With HSE06 fit to orders, we obtain for Fe2MoO6 (space group No. 9) (transition: Néel) a mean-field Néel temperature T_N from HSE06 energy mapping of 548 K, a Curie-Weiss temperature from HSE06 energy mapping of -555 K, a magnon bandwidth W from a fit to HSE06 energies of magnetic configurations of 84 meV and a HSE06 magnon velocity v_m by the energy-mapping method of 14.2 km/s.

Calculations on ScOsO4 (space group No. 113) (transition: Néel) with HSE06 fit to orders yield a mean-field Néel temperature T_N from HSE06 energy mapping of 700 K, a Curie-Weiss temperature from HSE06 energy mapping of -985 K, a magnon bandwidth W from a fit to HSE06 energies of magnetic configurations of 125 meV and a HSE06 magnon velocity v_m by the energy-mapping method of 37.2 km/s.

With HSE06 fit to orders, we obtain for iron vanadate (space group No. 9) (transition: Néel) a mean-field Néel temperature T_N from HSE06 energy mapping of 410 K, a Curie-Weiss temperature from HSE06 energy mapping of -475 K, a magnon bandwidth W from a fit to HSE06 energies of magnetic configurations of 44 meV and a HSE06 magnon velocity v_m by the energy-mapping method of 16.7 km/s.

Calculations on HfV4O6 (space group Pnma) (transition: Néel) with HSE06 fit to orders yield a mean-field Néel temperature T_N from HSE06 energy mapping of 1322 K, a Curie-Weiss temperature from HSE06 energy mapping of -1821 K, a magnon bandwidth W from a fit to HSE06 energies of magnetic configurations of 256 meV and a HSE06 magnon velocity v_m by the energy-mapping method of 57.1 km/s.

With HSE06 fit to orders, we obtain for Al2Mo4O9 (space group No. 165) (transition: Néel) a mean-field Néel temperature T_N from HSE06 energy mapping of 2898 K, a Curie-Weiss temperature from HSE06 energy mapping of -3276 K, a magnon bandwidth W from a fit to HSE06 energies of magnetic configurations of 508 meV and a HSE06 magnon velocity v_m by the energy-mapping method of 152.1 km/s.

With HSE06 fit to orders, we obtain for Cu4Fe2O5 (space group No. 5) (transition: Néel) a mean-field Néel temperature T_N from HSE06 energy mapping of 1021 K and a Curie-Weiss temperature from HSE06 energy mapping of -1322 K.

With HSE06 fit to orders, we obtain for Ca7Ru2O12 (space group No. 155) (transition: Néel) a mean-field Néel temperature T_N from HSE06 energy mapping of 47 K, a Curie-Weiss temperature from HSE06 energy mapping of -48 K, a magnon bandwidth W from a fit to HSE06 energies of magnetic configurations of 8 meV and a HSE06 magnon velocity v_m by the energy-mapping method of 4.2 km/s.

Calculations on Na2CuCoF7 (space group No. 15) (transition: Néel) with HSE06 fit to orders yield a mean-field Néel temperature T_N from HSE06 energy mapping of 116 K, a Curie-Weiss temperature from HSE06 energy mapping of -27 K, a magnon bandwidth W from a fit to HSE06 energies of magnetic configurations of 71 meV and a HSE06 magnon velocity v_m by the energy-mapping method of 5.1 km/s.